{"compound": "Rh4NbMg3", "space_group": "I4/mmm, No. 139", "method": "r²SCAN", "width of the hyperbolic region [eV]": 0.00, "average interband dielectric loss factor ε″ over the 800–2500 nm band": 40}
{"compound": "Y2MgAg5", "space_group": "I4/mmm", "method": "r²SCAN", "width of the hyperbolic region [eV]": 0.00, "average interband dielectric loss factor ε″ over the 800–2500 nm band": 35}
{"compound": "Al2Ga2NiY", "space_group": "Cmcm, No. 63", "method": "r²SCAN", "width of the hyperbolic region [eV]": 0.00, "average interband dielectric loss factor ε″ over the 800–2500 nm band": 38}
{"compound": "Au5AgSr6", "space_group": "Cmmm, No. 65", "method": "r²SCAN", "width of the hyperbolic region [eV]": 0.00, "average interband dielectric loss factor ε″ over the 800–2500 nm band": 4.8}
{"compound": "Co3Th7", "space_group": "P6_3mc, No. 186", "method": "r²SCAN", "width of the hyperbolic region [eV]": 0.00, "average interband dielectric loss factor ε″ over the 800–2500 nm band": 86}
{"compound": "Ga2Y4Ge5", "space_group": "P2/m, No. 10", "method": "r²SCAN", "width of the hyperbolic region [eV]": 0.00, "average interband dielectric loss factor ε″ over the 800–2500 nm band": 26}
{"compound": "SnGa3Sc4", "space_group": "Imm2, No. 44", "method": "r²SCAN", "width of the hyperbolic region [eV]": 0.00, "average interband dielectric loss factor ε″ over the 800–2500 nm band": 25}
{"compound": "Pa2ThLa3N6", "space_group": "C2/m, No. 12", "method": "r²SCAN", "width of the hyperbolic region [eV]": 0.00, "average interband dielectric loss factor ε″ over the 800–2500 nm band": 26}
{"compound": "Au2Ni3La", "space_group": "P6/mmm, No. 191", "method": "r²SCAN", "width of the hyperbolic region [eV]": 0.00, "average interband dielectric loss factor ε″ over the 800–2500 nm band": 44}
{"compound": "Al4Nb5", "space_group": "P6_3/mcm, No. 193", "method": "r²SCAN", "width of the hyperbolic region [eV]": 0.00, "average interband dielectric loss factor ε″ over the 800–2500 nm band": 44}
{"compound": "Mg2Ho", "space_group": "P6_3/mmc, No. 194", "method": "r²SCAN", "width of the hyperbolic region [eV]": 0.00, "average interband dielectric loss factor ε″ over the 800–2500 nm band": 42}
{"compound": "Zn5Cu6Ge", "space_group": "P2/m, No. 10", "method": "r²SCAN", "width of the hyperbolic region [eV]": 0.00, "average interband dielectric loss factor ε″ over the 800–2500 nm band": 40}
{"compound": "ZnNi6P", "space_group": "R-3m, No. 166", "method": "r²SCAN", "width of the hyperbolic region [eV]": 0.00, "average interband dielectric loss factor ε″ over the 800–2500 nm band": 42}
{"compound": "BaY2Ag3", "space_group": "P4/mmm", "method": "r²SCAN", "width of the hyperbolic region [eV]": 0.00, "average interband dielectric loss factor ε″ over the 800–2500 nm band": 28}
{"compound": "Au2Ag3Sr3", "space_group": "Cmcm, No. 63", "method": "r²SCAN", "width of the hyperbolic region [eV]": 0.00, "average interband dielectric loss factor ε″ over the 800–2500 nm band": 31}
{"compound": "SnPd8Te2", "space_group": "C2/m, No. 12", "method": "r²SCAN", "width of the hyperbolic region [eV]": 0.00, "average interband dielectric loss factor ε″ over the 800–2500 nm band": 44}
{"compound": "Zn3Ir2Mg2", "space_group": "C2/m, No. 12", "method": "r²SCAN", "width of the hyperbolic region [eV]": 0.00, "average interband dielectric loss factor ε″ over the 800–2500 nm band": 39}
{"compound": "RhSb", "space_group": "P6_3/mmc, No. 194", "method": "r²SCAN", "width of the hyperbolic region [eV]": 0.00, "average interband dielectric loss factor ε″ over the 800–2500 nm band": 21}
{"compound": "Ni2ScY", "space_group": "P4/mmm, No. 123", "method": "r²SCAN", "width of the hyperbolic region [eV]": 0.00, "average interband dielectric loss factor ε″ over the 800–2500 nm band": 15}
{"compound": "ordered Sr0.5Ca0.5GaN", "space_group": "P4mm, No. 99", "method": "r²SCAN", "width of the hyperbolic region [eV]": 0.26, "average interband dielectric loss factor ε″ over the 800–2500 nm band": 9.1}
{"compound": "CuNi2La2", "space_group": "P4/mbm, No. 127", "method": "r²SCAN", "width of the hyperbolic region [eV]": 0.00, "average interband dielectric loss factor ε″ over the 800–2500 nm band": 43}
{"compound": "NbV2Mo3", "space_group": "P4/mmm", "method": "r²SCAN", "width of the hyperbolic region [eV]": 0.00, "average interband dielectric loss factor ε″ over the 800–2500 nm band": 39}
{"compound": "In7MgSr2", "space_group": "P-4m2, No. 115", "method": "r²SCAN", "width of the hyperbolic region [eV]": 0.08, "average interband dielectric loss factor ε″ over the 800–2500 nm band": 25}
{"compound": "Ga4Pt3Y", "space_group": "P4/mmm, No. 123", "method": "r²SCAN", "width of the hyperbolic region [eV]": 0.00, "average interband dielectric loss factor ε″ over the 800–2500 nm band": 41}